Task: estimate the harmonic transition-state theory on rev-vdW-DF2 result for the reaction SiH3N(CH3)2* → N(CH3)2* + SiH3* on Si-terminated PtSi(011) (axes b < a < c) precovered with 3.8 CH2CHCH2 per nm² (1.58 nm² cell) (remark: this method missed its lab check on clean surfaces' barriers; any barrier to entering the layer is left out; may be too fast, as any rise to the separated fragments isn't counted).
Answer: log10 of the reaction probability per collision from the gas (300 °C, if the layer doesn't block it) -6.2

Q: What does optB88-vdW//rev-vdW-DF2 give for AlH(CH₃)₂* → Al(CH₃)₂* + H* on Al-precovered Al/Rh-terminated RhAl(110) (15.8 Al/nm²) (surface cell area 1.01 nm²) (remark: this method puts whole depositions too far uphill; the surface itself rearranges)?
A: The reaction energy (each species adsorbed separately) is 0.23 eV.